compound	symmetry	theory	result
Au$_{3}$LiNa$_{4}$O$_{4}$	Pmn2$_{1}$, #31	r2SCAN	theoretical smallest direct gap 2.14 eV
Ca$_{2}$InNaS$_{4}$	Cmmm, #65	HSEsol	theoretical smallest direct gap 2.50 eV; density 3.33 g/cm^3